Simulation summary

| Crystal | Case | Method | Remark | Isotropic ¹¹⁹Sn hyperfine coupling a [MHz] | Axial ¹¹⁹Sn hyperfine coupling b (A∥ = a + 2b) [MHz] |
|---|---|---|---|---|---|
| cassiterite (SnO2) | (Ga_Sn–Zn_Sn) defect complex, charge -2, spin 1/2, about Cs symmetry, nucleus: Sn with 6 O at 1.99 to 2.11 Å, 3.71 Å from the atom with the most spin | PBEsol on HSE06 geometries | the isotropic part lacks core polarization | 25.3 | -0.41 |